First-principles data

compound	system	method	remark	O 1s binding energy relative to the average for oxygen in the defect-free film [eV]
a-InGaZnO4 (cooling rate 3 K/ps)	O atom (neighbours Zn at 1.97 Å (which has 4 O), Zn at 1.98 Å (4 O), In at 2.22 Å (6 O), In at 2.35 Å (5 O); 2.48 Å from the defect) at an O vacancy holding one H (charge +1; as H on metal; the missing O was bonded to 2 In and 1 Zn; nearest metals Zn at 2.1 Å, In at 2.1 Å, In at 2.1 Å, Ga at 3.0 Å and Zn at 3.5 Å)	r²SCAN ΔSCF	not checked against measurements; a learned potential made the glass; without the cell's charged background, about 0.2 eV higher per unit of positive charge	0.00